First-principles data

r2SCAN shifted to the HSE06 gap predicts that FrLiCm2O4 in Cmcm has a n(0) of 2.04, an ion-clamped dielectric constant of 4.15, a real part of the complex refractive index at 589 nm of 2.09, an optical birefringence (λ → ∞) of 0.048, a refractive-index anisotropy at 589 nm of 0.055 and a constringence of 29. r2SCAN+rVV10 shifted to the HSE06 gap predicts that CsTlRuO4 in I-4 has a n(0) of 1.90, an ion-clamped dielectric constant of 3.60, a real part of the complex refractive index at 589 nm of 2.10, an optical birefringence (λ → ∞) of 0.034, a refractive-index anisotropy at 589 nm of 0.015 and a direct absorption onset at α = 1 μm⁻¹ of 2.30 eV. r2SCAN+rVV10 shifted to the HSE06 gap gives RbAuI2 in R-3m a n(0) of 1.68, an ion-clamped dielectric constant of 2.83, a real part of the complex refractive index at 589 nm of 1.73, an optical birefringence (λ → ∞) of 0.274, a refractive-index anisotropy at 589 nm of 0.310 and a constringence of 23. r2SCAN shifted to the HSE06 gap with spin–orbit coupling gives Ba4BiSbO in Cmcm a n(0) of 2.97, an ion-clamped dielectric constant of 8.85, a real part of the complex refractive index at 589 nm of 3.43, an optical birefringence (λ → ∞) of 0.142, a refractive-index anisotropy at 589 nm of 0.352 and a direct absorption onset at α = 1 μm⁻¹ of 0.84 eV. r2SCAN+U shifted to the HSE06 gap gives Fe2TiO4 in C2/c a n(0) of 2.29, an ion-clamped dielectric constant of 5.23, a real part of the complex refractive index at 589 nm of 2.59, an optical birefringence (λ → ∞) of 0.191, a refractive-index anisotropy at 589 nm of 0.572 and a direct absorption onset at α = 1 μm⁻¹ of 1.97 eV. r2SCAN shifted to the HSE06 gap predicts that AgBiIn4S8 in R3m has a n(0) of 2.73, an ion-clamped dielectric constant of 7.43, a real part of the complex refractive index at 589 nm of 2.99, an optical birefringence (λ → ∞) of 0.057, a refractive-index anisotropy at 589 nm of 0.090 and a direct absorption onset at α = 1 μm⁻¹ of 1.16 eV. r2SCAN+rVV10 shifted to the HSE06 gap predicts that Cs5GaBr6 in C2/m has a n(0) of 1.72, an ion-clamped dielectric constant of 2.95, a real part of the complex refractive index at 589 nm of 1.76, an optical birefringence (λ → ∞) of 0.003, a refractive-index anisotropy at 589 nm of 0.003 and a constringence of 26. r2SCAN+rVV10 shifted to the HSE06 gap gives Rb3Nb6SBr17 in C2/c a n(0) of 2.79, an ion-clamped dielectric constant of 7.79, a real part of the complex refractive index at 589 nm of 2.78, an optical birefringence (λ → ∞) of 0.373, a refractive-index anisotropy at 589 nm of 0.564 and a direct absorption onset at α = 1 μm⁻¹ of 0.85 eV.